Simulation summary

With B3LYP-D4/C-PCM, we obtain for TS2 of aqueous HF etching of the Ti-O bond in TiF3-OSi(OH)3, a cluster model of a Ti silicate (3 further explicit waters, etchant at 1 mol/L, a path on which the metal first binds the new group; at this point: H transfer) a length of the Ti–O bond to the leaving group of 2.039 Å and an absolute value of the imaginary frequency of 465 cm-1.